DFT results

With PET-OMat-S (machine-learned potential), we obtain for Te-site I (site 1 of 2) in Y8BTe4Se3 (R-3m) (1 in every 8 substituted) an energy of substitution of 0.44 eV.
Calculations on the (100) face of Pt7MnGe2 (I4/mmm) (3.9 Å thick film) with PBEsol yield a surface energy per unit area of 1.89 J m-2.
With PET-OMat-S (machine-learned potential), we obtain for Co-site Ga in HfCoFeSi2 (I-4m2) (1 in every 5 substituted) an energy of substitution of 1.89 eV.
Calculations on a neutral Al vacancy defect in AlCa2GeP (P2_1/m) (relative to the pure elements, supercell of 30 atoms) with HSE06 (remark: doubtful: it includes the strain energy of another functional's geometry) yield a formation energy E_f of 2.28 eV.
Calculations on TaTlFr2O4 (Imm2) with LDA yield a computed largest Eg near the Fermi energy of 3.386 eV and a computed gap between the highest occupied and lowest unoccupied levels of 3.386 eV.
Calculations on the neutral B self-interstitial in CrZrB (P4/nmm) (supercell size: 24 atoms) with r2SCAN yield a density of states within about 0.4 eV of the Fermi energy of 0.456 states/eV per atom.
With PET-MAD-S 1.6 (machine-learned potential), we obtain for Cu2Mg5Ca (Immm) a compression modulus of 41 GPa.
Calculations on a neutral Ta vacancy defect in Co2TaTi (P4/mmm) (relative to the pure elements, supercell of 32 atoms) with MACE-MPA-0 (machine-learned potential) yield a formation energy E_f of 2.14 eV.
With rev-vdW-DF2, we obtain for the (001) surface of AgCuAu2Sn2 (Immm) (13.5 Å film) a surface energy per unit area of 0.71 J m-2.
Calculations on TaRhCoZn (F-43m) with PBEsol yield a density of states within about 0.4 eV of the Fermi energy of 0.694 states/eV per atom, a near-EF spin polarization of 16.11 % and a maximum local spin moment of 0.531 μ_B.
With HSE06, we obtain for a neutral Si vacancy defect (next to 2 Si and 2 Sn) in Sn3Si5 (P-4m2) (supercell size: 32 atoms) a computed gap between the highest occupied and lowest unoccupied levels of 0.000 eV.
Calculations on the neutral Si self-interstitial in SnGeSi8 (P1) (relative to the pure elements, supercell of 30 atoms) with HSE06 (remark: doubtful: it includes the strain energy of another functional's geometry) yield a formation energy E_f of 4.18 eV.
With PBEsol, we obtain for the (110) face of GaRh2Mn (Fm-3m) (8.4 Å thick film) a total magnetic moment per atom of 1.02 μB per atom.
In the lab, NdSF (P4/nmm) shows an optical gap of 2.6 eV (tetragonal, PbFCl type, diffuse reflectance). Calculations on PbFCl-type NdSF with HSE12s yield a computed band-gap energy of 2.07 eV.
Calculations on the (001) face of Ga2CuBa (Cmcm) (14.2 Å thick film) with WC (remark: doubtful) yield a density of states within about 0.2 eV of the Fermi energy of 0.458 states/eV per atom.
With PBEsol, we obtain for the (110) surface of Y4PtIn3 (P4/mmm) (7.5 Å film) a density of states within about 0.2 eV of the Fermi energy of 0.914 states/eV per atom.
With OFR2, we obtain for Ca substituting for Zn (site 2 of 2) in 4H-ZnS (P63mc) (1 in 16) (remark: doubtful: it includes the strain energy of another functional's geometry) an energy of substitution of -1.41 eV.
With HSE06, we obtain for the (100) face of MgLiCsS2 (I-4m2) (6.2 Å thick film) a computed min. direct gap of 2.556 eV.
With vdW-DF-cx, we obtain for the (100) face of TiAl3-type Pt3V (7.7 Å thick film) a density of states within about 0.2 eV of the Fermi energy of 1.095 states/eV per atom, a near-EF spin polarization of 17.23 % and a maximum local spin moment of 1.125 μ_B.
With WC, we obtain for the (001) face of ZrMgSb (P4/nmm) (14.7 Å thick film) a density of states within about 0.2 eV of the Fermi energy of 0.323 states/eV per atom.
Calculations on the (001) surface of SrPd4In6 (I-42m) (10.0 Å film) with WC yield a work function Φ of 3.89 eV.
Calculations on the (11-20) surface of SrCa2N2 (P-3m1) (11.8 Å film) with mBEEF yield a computed band-gap energy of 0.88 eV.
With HISS+SOC, we obtain for K substituting for Cs in CsYbCl3 (R-3m) (1 in 7) a computed largest Eg near the Fermi energy of 2.978 eV and a computed gap between the highest occupied and lowest unoccupied levels of 2.978 eV.
Calculations on AuPtCuCa6 (P312) with r2SCAN+rVV10 yield a density of states within about 0.4 eV of the Fermi energy of 0.543 states/eV per atom.